Simulation summary

compound & symmetry & case & method & remark & result \\
\hline
trigonal Ta5Mo (10-10) & No. 164 & 15.9 Å thick layer & LDA & doubtful: it includes the strain energy of another functional's geometry & specific surface energy 3.41 J/m^2 \\
monoclinic Tl3SeF & No. 11 & - & PBEsol & - & wavenumber of the lowest-lying optical phonon at the Brillouin zone centre (negative if imaginary) 12.65 1/cm \\
orthorhombic Hg3SeTe2 & No. 44 & substitutional Au on the Hg site (next to 2 Se and 2 Te), 1-in-15 replacement & vdW-DF & - & calculated electronic gap between occupied and empty levels 0.000 eV \\
La6GaSn2 & - & slab cut parallel to the (10-10) plane, ca. 7 Å thick, in the ordered crystal's own setting, outermost La sites occupied by Ce & PBEsol & - & work function Φ 3.02 eV \\
trigonal AlSiO3 & No. 162 & - & PBEsol & - & calculated band gap 5.16 eV \\
BeHgS2 & R3m & (11-20) surface, 9.3 Å film & r2SCAN+D4 & - & specific surface energy 0.24 J/m^2 \\
CaCuBi & P63mc & (10-10) surface, 11.9 Å film & PBEsol & doubtful: the cells may differ in a second way, such as a distortion that only some of them made, so their differences needn't come from the stated change & specific surface energy 0.95 J/m^2 \\
CdHg4Se2Te3 & I-4m2 & (100) surface, 9.0 Å film & HSE06 & - & IP 5.58 eV \\
GeO2 & Pna21 & (100) surface, 5.2 Å film & SevenNet-l3i5+D3(BJ) (machine-learned potential) & - & specific surface energy 0.73 J/m^2 \\
Pt2Ge & P31m & Cd substituting for Pt (10-fold site), 1 in 18 & r²SCAN & - & a 6.870 angstrom; lattice constant c 3.530 angstrom; mean distance between the dopant and its 10 nearest neighbours 2.809 angstrom; volume change per atom 3.009 % \\
ε-InSe & P-6m2 & Na substituting for Se (site 2 of 2), 1 in 16 & optB86b-vdW & doubtful: the moment doesn't fit the electron count, so bands are partly filled on this k-mesh & total spin magnetic moment of the cell 0.575 μ_B; maximum local spin moment 0.045 μ_B \\
W2Co & I4/mcm & (101) surface, 7.4 Å film & AM05 & - & DOS near E_F (about ±0.2 eV) 1.106 states/eV per atom \\
triclinic PdAu2In4 & No. 2 & - & PBEsol & - & calculated band gap 0.00 eV \\
tetragonal Pd4Ni5 & No. 139 & - & PBEsol & - & V/N 12.4 A^3/atom \\
monoclinic FePt2Pd2Ni3 & No. 10 & - & PBEsol & - & V/N 13.0 A^3/atom \\
cubic ZrNH & No. 216 & - & mBJ & - & calculated largest energy gap near the Fermi level 2.562 eV; calculated electronic gap between occupied and empty levels 2.562 eV \\
tetragonal ScRhNi2B & No. 123 & neutral Rh monovacancy, vs. pure elements, 30 atoms/cell & PBEsol & - & defect formation energy -0.12 eV \\
triclinic CsVSSe2 & No. 2 & - & PET-OMat-S (machine-learned potential) & - & formation energy -0.94 eV atom⁻¹ \\
Li3SbS4 & I-42m & P substituting for Sb, 1 in 8 & r²SCAN & - & substitution energy E_sub -0.54 eV \\
tetragonal CoNbGe2 (101) & No. 129 & 13.5 Å thick layer & r²SCAN & - & DOS near E_F (about ±0.2 eV) 0.548 states/eV per atom \\
cubic Mo6IrCu & No. 200 & - & WC & - & DOS near E_F (about ±0.4 eV) 1.007 states/eV per atom \\
monoclinic Pb4CdTe5 (100) & No. 12 & 11.6 Å thick layer & PBEsol & - & CBM depth below vacuum 4.09 eV \\
rutile CrO2 & P42/mnm & (100) surface, 8.8 Å film & PBEsol & - & net magnetization 0.67 μB per atom \\
orthorhombic HfAu5 & No. 65 & - & r²SCAN & - & formation energy -0.27 eV atom⁻¹ \\
triclinic Pt2TeSCl4 & No. 1 & - & vdW-DF2 & - & calculated band gap 1.29 eV \\
GaAl3N2As2 & Pm & neutral Ga vacancy, 32-atom cell, from the pure elements & r²SCAN & - & defect formation energy 2.91 eV \\
WC-type hafnium monosulfide & - & substitutional Cl on the S site, 1-in-18 replacement & MGGAC & - & DOS near E_F (about ±0.4 eV) 0.249 states/eV per atom \\
cubic La2NiGa6 & No. 225 & - & LDA & doubtful: it includes the strain energy of another functional's geometry & formation energy -0.59 eV atom⁻¹ \\
Mg2CdZn2Te5 & I-4m2 & - & HSE03 & - & calculated band gap 2.07 eV \\
wollastonite-type calcium metagermanate & - & substitutional Se on the O site (site 8 of 9), 1-in-18 replacement & r²SCAN & - & calculated largest energy gap near the Fermi level 3.763 eV; calculated electronic gap between occupied and empty levels 3.763 eV \\
In7AlPSb7 & Pm & - & PET-OMat-S (machine-learned potential) & - & VRH shear modulus G 16.92 GPa; Hill-averaged Young's modulus 44.18 GPa; Voigt-Reuss-Hill Poisson ratio ν_VRH 0.305 \\
pyrochlore indium disilicate & - & substitutional Re on the In site, 1-in-8 replacement & r²SCAN & - & total spin magnetic moment of the cell 0.000 μ_B; maximum local spin moment 0.000 μ_B \\